| Compound | System | Method | Remark | Quadrupole coupling C_Q of ⁷¹Ga [MHz] | Field-gradient asymmetry η |
|---|---|---|---|---|---|
| amorphous InGaZnO4 generated with a cooling rate of 3 K/ps | Ga atom (bonded to 5 O; 3.50 Å from the defect) at an O vacancy holding one H (charge +1; as H on metal; the missing O was bonded to 1 Ga and 3 Zn; nearest metals Ga at 1.8 Å, Zn at 1.9 Å, Zn at 2.9 Å, Zn at 3.1 Å and Ga at 3.3 Å) | DFT (r2SCAN) | such values missed their lab check; a learned potential made the glass; includes a lasting rearrangement of the glass | -7.4 | 0.62 |